Calculated properties

* Na4SnO3 in Cc: r²SCAN b-axis hole effective mass 1.4 m_0, m*_h (4° off [101]) 2.1 m_0, m*_h (5° off [10−1]) 8.4 m_0
* ZrHfBa2N4 in P4mm: r²SCAN hole effective mass m_h* in the (001) plane 0.47 m_0, hole effective mass along the c axis 4.2 m_0
* Al2Ge2O7 in C2/m: r²SCAN m*_h (14° off [10−1]) 1.6 m_0, b-axis hole effective mass 2.4 m_0, m*_h (2° off [101]) 15 m_0
* BaGeB2O6 in R-3: r²SCAN hole effective mass m_h* in the (001) plane 3.2 m_0, hole effective mass along the c axis 5.6 m_0
* n = 3 Ruddlesden-Popper Mn3Ca4O10: r²SCAN+U m*_h,a 4.6 m_0, b-axis hole effective mass 6.6 m_0
* CuLi3S2 in Ibam: r²SCAN hole effective mass along the c axis 0.55 m_0, b-axis hole effective mass 1.8 m_0, m*_h,a 1.9 m_0
* PdK2BrF3 in Amm2: r²SCAN m*_h,a 0.62 m_0, hole effective mass along the c axis 16 m_0
* C15H10O2 in P-1: r²SCAN+rVV10 m*_h (10° off [110]) 7.8 m_0, m*_h (13° off [1−10]) 33 m_0
* LaBN2 in R-3c: r²SCAN hole effective mass m_h* in the (001) plane 1.7 m_0, hole effective mass along the c axis 0.94 m_0
* indium sesquitelluride (In2Te3) in C2/m: r²SCAN+rVV10 b-axis hole effective mass 0.28 m_0, m*_h (19° off [101]) 0.60 m_0, m*_h (2° off [10−1]) 1.9 m_0 [measured: In2Te3 (α, F-43m): hole mass 1.23 m_e]
* InSc2Na3O6 in C2/m: r²SCAN valence-band hole effective mass at an angle of 7° to the reciprocal axis a* 2.7 m_0, b-axis hole effective mass 3.2 m_0, m_h at 7° to [001] 8.4 m_0
* ScZnCsS3 in Cmcm: r²SCAN+rVV10 m*_h,a 0.33 m_0, hole effective mass along the c axis 1.4 m_0, b-axis hole effective mass 9.0 m_0
* CsRhS2 in R-3m: r²SCAN hole effective mass m_h* in the (001) plane 0.98 m_0, hole effective mass along the c axis 2.5 m_0
* CaCsI2Cl in P4/mmm: r²SCAN+rVV10 hole effective mass m_h* in the (001) plane 0.81 m_0, hole effective mass along the c axis 21 m_0
* TaCeLaN4 in Cmcm: r²SCAN m*_h,a 0.57 m_0, b-axis hole effective mass 0.65 m_0, hole effective mass along the c axis 1.2 m_0
* K3P11 in Pbcn: r²SCAN+rVV10 hole effective mass along the c axis 3.4 m_0, m*_h,a 8.5 m_0, b-axis hole effective mass 23 m_0
* Ta3Sr2KO10 in P4/mmm: r²SCAN hole effective mass m_h* in the (001) plane 2.4 m_0, hole effective mass along the c axis 21 m_0
* FeCoSe2 in P-4m2: r²SCAN+rVV10 hole effective mass m_h* in the (001) plane 1.2 m_0, hole effective mass along the c axis 1.8 m_0
* CrLiCs2O4 in Cc: r²SCAN+U hole mass 25° off the a-axis 11 m_0, m*_h (11° off [101]) 23 m_0
* LuLi3As2 in P-3m1: r²SCAN hole effective mass m_h* in the (001) plane 0.96 m_0, hole effective mass along the c axis 0.13 m_0
* YbNaP2O7 in P2_1/c: r²SCAN b-axis hole effective mass 22 m_0, m*_h,a 24 m_0
* Nb2Li2SeS3 in P3m1: r²SCAN hole effective mass m_h* in the (001) plane 0.58 m_0, hole effective mass along the c axis 0.69 m_0
* CdSmRbSe3 in Cmcm: r²SCAN+rVV10 m*_h,a 0.49 m_0, b-axis hole effective mass 1.5 m_0, hole effective mass along the c axis 2.7 m_0
* CsSb4O6Cl in P6/mmm: r²SCAN+rVV10 hole effective mass m_h* in the (001) plane 12 m_0, hole effective mass along the c axis 0.85 m_0